1. Ra(HF2)2 (Fddd): r2SCAN shifted to the HSE06 gap refractive index n along [100] at λ = 589 nm 1.42, refractive index nb at 589 nm 1.41, refractive index along the c axis at 589 nm 1.39
2. C9H11N3O2S (P-1): r2SCAN+rVV10 shifted to the HSE06 gap refractive index for 589 nm light polarised at an angle of 38° to the b-axis 1.56, principal index of refraction at λ = 589 nm with vibration direction 37° from c 1.98, refractive index for 589 nm light polarised at an angle of 53° to the b-axis 2.53
3. hexagonal BaS2Sr (P6_3/mmc): r2SCAN+rVV10 shifted to the HSE06 gap n⊥c (λ = 589 nm) 2.18, refractive index along the c axis at 589 nm 2.23
4. monoclinic GeNaNbO5 (P2_1/c): r2SCAN shifted to the HSE06 gap index of refraction at 589 nm approximately perpendicular to the bc-plane 1.92, refractive index nb at 589 nm 1.92, principal index of refraction at λ = 589 nm with vibration direction 8° from c 2.01
5. monoclinic S8Sc5Tl (C2/m): r2SCAN shifted to the HSE06 gap principal index of refraction at λ = 589 nm with vibration direction 32° from c 2.68, refractive index at 589 nm for light polarized at 47° to a 2.80, refractive index nb at 589 nm 2.82
6. monoclinic CeCl2I4K2 (C2/m): r2SCAN+rVV10 shifted to the HSE06 gap index of refraction at 589 nm approximately perpendicular to the bc-plane 2.03, principal index of refraction at λ = 589 nm with vibration direction 9° from c 2.47, refractive index nb at 589 nm 2.50
7. orthorhombic Cl3Rb (Pnma): r2SCAN+rVV10 shifted to the HSE06 gap refractive index n along [100] at λ = 589 nm 2.26, refractive index nb at 589 nm 1.58, refractive index along the c axis at 589 nm 2.10
8. monoclinic AcCsS4V (P2_1/m): r2SCAN+rVV10 shifted to the HSE06 gap refractive index for 589 nm light polarised at an angle of 9° to the b-axis 2.19, principal refractive index at 589 nm (axis nearly normal to the ab plane) 2.23, refractive index at 589 nm for light polarized at 3° to a 2.95
9. CaSc2TiO6 (R3): r2SCAN shifted to the HSE06 gap n⊥c (λ = 589 nm) 2.10, refractive index along the c axis at 589 nm 2.04
10. monoclinic Rb2S4Te (C2/m): r2SCAN+rVV10 shifted to the HSE06 gap index of refraction at 589 nm approximately perpendicular to the bc-plane 2.22, refractive index nb at 589 nm 3.03, principal index of refraction at λ = 589 nm with vibration direction 7° from c 3.25
11. rhombohedral Cd2MnO6Pu (R-3): r2SCAN+U shifted to the HSE06 gap n⊥c (λ = 589 nm) 2.93, refractive index along the c axis at 589 nm 2.96
12. rhombohedral BrH2Lu (R-3m): r2SCAN+rVV10 shifted to the HSE06 gap n⊥c (λ = 589 nm) 2.52, refractive index along the c axis at 589 nm 2.27
13. CsVS2 (C2/c): r2SCAN+rVV10 shifted to the HSE06 gap refractive index nb at 589 nm 2.17, index of refraction for 589 nm light polarized perpendicular to the bc-plane 2.21, refractive index along the c axis at 589 nm 2.89
14. monoclinic Br4Cl2K2Mn (C2/m): r2SCAN+U+rVV10 shifted to the HSE06 gap principal index of refraction at λ = 589 nm with vibration direction 13° from c 2.87, refractive index at 589 nm for light polarized at 26° to a 2.79, refractive index for 589 nm light polarised at an angle of 8° to the b-axis 3.36
15. triclinic BrO4WY (P-1): r2SCAN shifted to the HSE06 gap refractive index for 589 nm light polarised at an angle of 13° to the b-axis 1.93, refractive index at 589 nm for light polarized at 17° to a 2.00, refractive index along c* at a wavelength of 589 nm 2.04
16. monoclinic K2LiNp2S6 (C2/m): r2SCAN+rVV10 shifted to the HSE06 gap principal index of refraction at λ = 589 nm with vibration direction 18° from c 2.38, refractive index for 589 nm light polarised at an angle of 27° to the b-axis 2.53, refractive index at 589 nm for light polarized at 21° to a 2.78